First-principles data

Within LAK ΔSCF on r²SCAN geometries, an O atom (neighbours Ga at 1.83 Å (which has 4 O), In at 2.14 Å (6 O), Zn at 2.15 Å (4 O), In at 2.59 Å (5 O)) in amorphous InGaZnO4 of low density (5.53 g/cm³) (defect-free, quenched sample 7) (remark: not checked against measurements; a learned potential made the glass) is found to have an O 1s XPS binding energy shift vs. the mean over O atoms in the defect-free film of 0.16 eV.

A boron–phosphorus defect pair (B_Si–P_Si) in low quartz (silicon dioxide) (charge 0, atom: O with 1 P at 1.46 Å, 1.5 Å from the defect) was studied in r²SCAN ΔSCF (remark: such values missed their lab check), where its ΔBE(O 1s) vs. defect-free bulk equals -1.34 eV, its initial-state contribution to the O 1s core-level shift relative to the perfect crystal equals -1.10 eV and its screening contribution to the O 1s binding-energy shift with respect to the pristine crystal equals -0.24 eV.

Within HSE06 ΔSCF on r²SCAN geometries, substitutional tungsten on the zirconium site (W_Zr) in monoclinic zirconium dioxide [P21/c] (charge +2, atom: O with 1 W at 1.87 Å and 2 Zr at 2.23 to 2.29 Å, 1.9 Å from the defect) (remark: such values missed their lab check) is found to have an O 1s core-level shift relative to the same site in the perfect crystal of 1.39 eV and an O 1s core-level binding energy shift relative to the average over O sites in the perfect crystal of 1.14 eV.

An O atom (neighbours Zn at 1.93 Å (which has 3 O), In at 2.03 Å (5 O), In at 2.06 Å (5 O); 2.8 Å from the defect) at interstitial H (charge -1; as H on metal; nearest metals Zn at 1.6 Å, Zn at 1.7 Å, Ga at 3.1 Å, In at 3.3 Å and In at 3.3 Å) in a-InGaZnO (In:Ga:Zn = 3:1:2) was studied in HSE06 ΔSCF on r²SCAN geometries (remark: not checked against measurements; a learned potential made the glass; usually not the lowest form at this charge; without the cell's charged background, about 0.2 eV higher per unit of positive charge), where its O 1s XPS binding energy shift vs. the mean over O atoms in the defect-free film equals -0.42 eV.